[r2SCAN+rVV10] KTlBi2S4 (potassium thallium bismuth sulfide) (space group P2/m): highest hole effective mass in any crystal direction = 0.27 m₀, energy separation to the next band at the valence band maximum = 1.68 eV, minimum interband spacing to the next-higher band over near-edge electron states = 0.50 eV, minimum splitting between the top two valence bands near the VBM = 1.49 eV, largest effective mass of either carrier type along any direction = 0.40 m₀
[r2SCAN] CsLuS2 (cesium lutetium sulfide) (space group R-3m): magnetization M = 0.00 μB/atom
[PBEsol] Y4NiCu3Si4 (yttrium nickel copper silicide) (space group P-6m2): magnetization M = 0.00 μB/atom
[r2SCAN] Li4SrSi2 (space group R-3m): cell volume per atom = 20.1 A^3/atom
[r2SCAN] BaAu2S2 (barium gold sulfide) (space group I41/amd): heat of formation = -1.10 eV atom⁻¹
[r2SCAN] LiNiSb (lithium nickel antimonide) (space group R-3m): mass density = 6.09 g/cm³, E_coh per atom = 3.34 eV atom⁻¹, Fermi-level density of states = 0.412 per eV per atom
[a constant relaxation time in r2SCAN with spin-orbit coupling] As2TeSe2 (space group R-3m), temperature: 600, doping: 20: constant-relaxation-time thermoelectric power for 10²⁰ electrons/cm³ at 600 K = -174 μV/K, thermopower at 600 K for hole doping of 10²⁰ cm⁻³ within the constant scattering time approximation = 183 μV/K
[r2SCAN+D4] CdAs (cadmium arsenide) (space group Pbca): calculated smallest direct gap = 0.63 eV
[r2SCAN] K2GeSi3O9 (space group P63/m): cell volume per atom = 12.6 A^3/atom
[rev-vdW-DF2] YBiTe (yttrium bismuth telluride) (space group P4/nmm): calculated band gap = 0.00 eV
[linear response in PBEsol] Rh2Pd2Be3Al intermetallic (space group P4/mmm): λe-ph = 0.13
[rev-vdW-DF2] AsTeCl (space group C2/m): calculated band gap = 0.14 eV
[an optimally tuned hybrid (PBE-based)] BaPb3Cl8 (barium lead chloride) (space group Pm-3m): tuned fraction of short-range exact exchange = 37.7 %, spread of the WF selected for tuning = 2.58 Å²
[DD-RSH-CAM with spin-orbit coupling] Ga6S7 (gallium sulfide) (space group P3m1): calculated excess of the smallest direct bandgap over the fundamental bandgap at the DD-RSH-CAM level = 0.11 eV
[HSE06+D3] Cd5Zr2S4Cl10 (space group P2): calculated band gap = 2.72 eV
[r2SCAN, static, by perturbation theory] LaAl3P4 (lanthanum aluminum phosphide) (space group Ama2): static powder d_eff = 107.07 pm/V, maximum static SHG coefficient for parallel polarizations = 153.11 pm/V